DFT results

Y3NiLi2Al3 [P-62m, #189] by PBEsol -> softest optical mode frequency at q = 0 (negative if unstable) 109.0 cm^-1